PET-OMAD-S (machine-learned potential) predicts that MgHgPb₂P₄ [I4̄] has a G_H of 20.91 GPa, a Hill Young's modulus E_H of 55.55 GPa, a C11 of 69.75 GPa, a C12 of 45.86 GPa, a C13 of 45.30 GPa and a C33 of 73.14 GPa.
PET-OMAD-S (machine-learned potential) gives Sn₅Ge₄Si₃ [P3m1] a formation energy from the elements of 0.11 eV atom⁻¹.